{"formula": "tetragonal MgMnCu₄Al₂", "sg": "I4₁/amd, no. 141", "xc": "r2SCAN meta-GGA", "mean Bader charge on magnesium atoms [e]": 1.60, "mean Bader charge on manganese atoms [e]": 0.59, "mean Bader charge on copper atoms [e]": -1.13, "mean Bader charge on aluminum atoms [e]": 1.17}
{"formula": "RbZn(HSeO3)2Cl", "sg": "P2/c", "xc": "r2SCAN meta-GGA", "mean Bader charge on rubidium atoms [e]": 0.90, "mean Bader charge on zinc atoms [e]": 1.35, "mean Bader charge on hydrogen atoms [e]": 0.64, "mean Bader charge on selenium atoms [e]": 2.07, "mean Bader charge on chlorine atoms [e]": -0.72, "mean Bader charge on oxygen atoms [e]": -1.16}
{"formula": "monoclinic NaPu₅Cl₁₂", "sg": "C2/m, no. 12", "xc": "r²SCAN+rVV10", "mean Bader charge on sodium atoms [e]": 0.90, "mean Bader charge on plutonium atoms [e]": 1.70, "mean Bader charge on chlorine atoms [e]": -0.78}
{"formula": "CuAgZnAl", "sg": "P4mm", "xc": "r2SCAN meta-GGA", "mean Bader charge on copper atoms [e]": -0.90, "mean Bader charge on silver atoms [e]": -0.60, "mean Bader charge on zinc atoms [e]": 0.22, "mean Bader charge on aluminum atoms [e]": 1.29}
{"formula": "monoclinic Ti₄V₂Zn₃C₃", "sg": "C2/c, no. 15", "xc": "r2SCAN meta-GGA", "mean Bader charge on titanium atoms [e]": 1.50, "mean Bader charge on vanadium atoms [e]": 1.19, "mean Bader charge on zinc atoms [e]": -0.80, "mean Bader charge on carbon atoms [e]": -1.98}
{"formula": "monoclinic ordered In₀.₅Al₀.₅F₂", "sg": "C2/c, no. 15", "xc": "r2SCAN meta-GGA", "mean Bader charge on indium atoms [e]": 0.93, "mean Bader charge on aluminum atoms [e]": 2.65, "mean Bader charge on fluorine atoms [e]": -0.89}
{"formula": "orthorhombic Ca₅Pd₄", "sg": "Pnma, no. 62", "xc": "r2SCAN meta-GGA", "mean Bader charge on calcium atoms [e]": 1.32, "mean Bader charge on palladium atoms [e]": -1.65}
{"formula": "tetragonal LaZrCu₂", "sg": "P4/mmm, no. 123", "xc": "r2SCAN meta-GGA", "mean Bader charge on lanthanum atoms [e]": 1.05, "mean Bader charge on zirconium atoms [e]": 1.35, "mean Bader charge on copper atoms [e]": -1.20}
{"formula": "orthorhombic Ca₂Rh₃Ir₂B₄", "sg": "Fmmm, no. 69", "xc": "r2SCAN meta-GGA", "mean Bader charge on calcium atoms [e]": 1.43, "mean Bader charge on rhodium atoms [e]": -0.50, "mean Bader charge on iridium atoms [e]": -0.58, "mean Bader charge on boron atoms [e]": -0.05}
{"formula": "orthorhombic La₂Au₃Si₃", "sg": "Pmmn, no. 59", "xc": "r2SCAN meta-GGA", "mean Bader charge on lanthanum atoms [e]": 1.62, "mean Bader charge on gold atoms [e]": -1.06, "mean Bader charge on silicon atoms [e]": -0.02}
{"formula": "tetragonal NbIr₃In₂", "sg": "P4/mmm, no. 123", "xc": "r2SCAN meta-GGA", "mean Bader charge on niobium atoms [e]": 1.41, "mean Bader charge on iridium atoms [e]": -1.02, "mean Bader charge on indium atoms [e]": 0.82}
{"formula": "tetragonal TiAu₃Zn₂", "sg": "P4/mmm, no. 123", "xc": "r2SCAN meta-GGA", "mean Bader charge on titanium atoms [e]": 1.44, "mean Bader charge on gold atoms [e]": -0.87, "mean Bader charge on zinc atoms [e]": 0.58}